Calculated properties

[hybrid DFT (HSE06)] titanium rhodium arsenide (TiRhAs) (space group #216): theoretical band gap = 1.7 eV
[HISS] Pd5AgSi (space group P4/mmm): lowest zone-centre optic mode frequency (negative when imaginary) = 73.27 cm⁻¹
[PET-OMAD-S (machine-learned potential)] ordered Mg2Sn0.5Ge0.5O4 (space group #216): polycrystalline shear wave velocity = 4.428 km s⁻¹, Debye temperature derived from elastic moduli = 664.0 K
[r2SCAN+rVV10+SOC] Zn2PSe4 (space group #121): mean atomic volume = 23 Å3/atom
[rVV10] SrPb2O2I2 (space group C2/m), +1% biaxial strain in the (001) plane (remark: without LO-TO splitting): maximum zone-center phonon frequency (no LO-TO splitting) = 388 cm⁻¹
[DFT (r2SCAN)] potassium calcium fluoride (K3Ca2F7) (space group #139): lowest zone-centre optic mode frequency (negative when imaginary) = -38.38 cm⁻¹, ⟨ε_∞⟩ = 1.951, isotropically averaged refractive index n(λ → ∞) = 1.397, refractive index difference n_e − n_o = 0.003
[hybrid DFT (HSE06)] AgRhCo4Al6 intermetallic (space group #139): mean atomic volume = 12 Å3/atom
[DFT (PBEsol)] ordered CsPbI2Cl0.5Br0.5 (space group #38): mean atomic volume = 43 Å3/atom
[DFT (PBEsol)] TaAu intermetallic (space group #123), on the lattice of TaPt: density of states N(E) averaged over approximately E_F ± 0.2 eV = 0.693 states/eV per atom, mean Fermi speed = 6.258 10⁵ m/s
[OFR2] cesium rubidium gold iodide (CsRbAuI) (space group #216): CBM effective mass = 0.41 mₑ
[rMS-RPBEl] Ti4TaCo3 intermetallic (space group #123), +1.6% uniaxial strain along [110]: mean atomic volume = 14 Å3/atom
[hybrid DFT (HSE06)] YZn2Al2 (space group Fmmm): theoretical band gap = 0.0 eV
[rVV10] tungsten tin molybdenum sulfide (WSnMo2S8) (space group #187): density of states N(E) averaged over approximately E_F ± 0.4 eV = 0.086 states/eV per atom, Hill shear modulus = 21.16 GPa, Young's modulus (Voigt–Reuss–Hill average) = 56.13 GPa, C11 = 184.4 GPa, C12 = 56.17 GPa, C13 = 12.91 GPa
[DFT (r2SCAN)] NaBrF2 (space group P63/mmc), -1.5% uniaxial strain along [0001], other dimensions held: lowest zone-centre optic mode frequency (negative when imaginary) = -47.77 cm⁻¹, ⟨ε_∞⟩ = 2.380, isotropically averaged refractive index n(λ → ∞) = 1.543, refractive index difference n_e − n_o = 0.266
[AM05] ordered TiSi0.75Ge0.25 (space group #8): density of states N(E) averaged over approximately E_F ± 0.4 eV = 0.485 states/eV per atom
[DFT (PBEsol)] rubidium palladium bromide (Rb2PdBr4) (space group #139): mean atomic volume = 37 Å3/atom